formula	system	functional	remark	0 K thermochemical threshold energy [eV]
gas-phase dissociative ionization e⁻ + InMe(SMe) → InMe⁺ + SMe + 2 e⁻	-	PBE0-D3(BJ)//ωB97X-D3(BJ)	not checked against measurements	8.91
the gas-phase dissociative electron attachment e⁻ + Hdmpd → (CH3)2CCHCCH2 + CH3⁻	parent molecule: 2,4-dimethyl-1,3-pentadiene	r²SCAN-D4//ωB97X-D3(BJ)	not checked against measurements	3.33
gas-phase dissociative ionization e⁻ + InMe(OH)2 → InMe(OH)⁺ + OH + 2 e⁻	-	PBE0-D3(BJ)//ωB97X-D3(BJ)	not checked against measurements	10.24
CH3CHCF3 + H⁺ + 2e⁻ channel in the electron ionization of gas-phase CF3CH2CH3	parent molecule: 1,1,1-trifluoropropane	CCSD(T)//ωB97X-D3(BJ)	-	17.91
gas-phase dissociative ionization e⁻ + Si(vinyl)Cl3 → SiCl3 + C2H3⁺ + 2 e⁻	-	B2GP-PLYP-D3(BJ)//ωB97X-D3(BJ)	not checked against measurements	12.85
GeH2⁻ formation by DEA to GeH2(py) with loss of pyridine in the gas phase	py: pyridine	B2GP-PLYP-D3(BJ)//ωB97X-D3(BJ)	not checked against measurements	0.09
GeH3⁺ + SH + 2e⁻ channel in electron ionization of gas-phase GeH3(SH)	-	B2GP-PLYP-D3(BJ)//ωB97X-D3(BJ)	not checked against measurements	11.18
the gas-phase ion-pair formation e⁻ + AlMe(OSiH3) → AlMe⁺ + SiH3O⁻ + e⁻	-	PBE0-D3(BJ)//ωB97X-D3(BJ)	not checked against measurements	8.82
reaction RhH(OAc)2(g) + e⁻ → Rh(OAc)2⁺(g) + H(g) + 2e⁻	-	r²SCAN-D4//ωB97X-D3(BJ)	not checked against measurements; a ground state's spin is unsure	10.98
reaction BOF(g) + e⁻ → BF⁺(g) + O(g) + 2e⁻	-	r²SCAN-D4//ωB97X-D3(BJ)	not checked against measurements	18.30
gas-phase ion-pair formation e⁻ + Co(allyl)(CO)2 → Co(CO)2⁺ + allyl⁻ + e⁻	-	PBE0-D3(BJ)//ωB97X-D3(BJ)	not checked against measurements	8.89
the gas-phase dissociative ionization e⁻ + RhH2Cl → RhHCl⁺ (rearranged) + H + 2 e⁻	-	r²SCAN-D4//ωB97X-D3(BJ)	not checked against measurements; a species has a lower, rearranged form	11.16
gas-phase dissociative ionization e⁻ + SnMe2 → SnMe + CH3⁺ + 2 e⁻	-	B2GP-PLYP-D3(BJ)//ωB97X-D3(BJ)	not checked against measurements	12.09
gas-phase DEA reaction CHFCl2 + e⁻ → CFCl2⁻ + H	-	PBE0-D3(BJ)//ωB97X-D3(BJ)	not checked against measurements	2.09
gas-phase dissociative electron attachment e⁻ + SeCl(NHMe) → Se(NHMe)⁻ + Cl	-	ωB97M-V//ωB97X-D3(BJ)	not checked against measurements	1.23
gas-phase dissociative electron attachment e⁻ + MoCp2Cl2 → MoCpCl2⁻ + Cp	-	PBE0-D3(BJ)//ωB97X-D3(BJ)	not checked against measurements	0.83